Calculated properties

Within r2SCAN-D4//ωB97X-D3(BJ), the gas-phase abstraction reaction between V(N(CH3)2)4 and hydrogen atoms producing V(CH3NCH2)(N(CH3)2)3 plus H2 (remark: the same calculation in ωB97M-V missed its lab check on activation energies) is found to have a ΔH‡(298 K) relative to separated reactants on the triplet surface of -24.2 kJ/mol. Within CCSD(T)//ωB97X-D3(BJ), the homogeneous gas-phase protolytic reaction between ReF6 and HI producing ReF5I and HF (remark: the same calculation in ωB97M-V missed its lab check on activation energies; strong spin-orbit coupling is left out; its basis overbinds saddles with such heavy atoms, so the barrier is probably too low) is found to have a ΔH‡(298 K) relative to separated reactants on the doublet surface of 105.8 kJ/mol. Within PBE0-D3(BJ)//ωB97X-D3(BJ), the abstraction reaction O + Cu(Me-amd) → OH + Cu(CH3NC(CH3)NCH2) (gas phase) (Me-amd: N,N'-dimethylacetamidinate) (remark: the same calculation in ωB97M-V missed its lab check on activation energies; the saddle lies below the separated products) is found to have a ΔH‡(298 K) relative to separated reactants on the triplet surface of -185.9 kJ/mol. Within PBE0-D3(BJ)//ωB97X-D3(BJ), the homogeneous gas-phase protolytic reaction between MoOCl4 and HBr producing MoOBrCl3 and HCl (remark: the same calculation in ωB97M-V missed its lab check on activation energies) is found to have an activation enthalpy at 298 K relative to the separated reactants on the singlet surface of 26.2 kJ/mol.